Calculated properties

Q: What does r²SCAN give for beta-silicon triboride?
A: The Si 3p PDOS per atom integrated over occupied states is 2.5, the DOS-weighted average of E − E_VBM over occupied Si 3p states is -3.15 eV, the B 2p PDOS per atom integrated over occupied states is 2.4 and the DOS-weighted average of E − E_VBM over occupied B 2p states is -4.50 eV.

Task: estimate the r²SCAN result for Tl4PbCdO8 [R3m].
Answer: Pb 6p PDOS per atom integrated over occupied states 0.9, centre of gravity of the occupied Pb 6p states with respect to the Fermi energy -5.17 eV, Cd 4d PDOS per atom integrated over occupied states 9.9, centre of gravity of the occupied Cd 4d states with respect to the Fermi energy -8.85 eV, O 2p PDOS per atom integrated over occupied states 4.9 and centre of gravity of the occupied O 2p states with respect to the Fermi energy -4.18 eV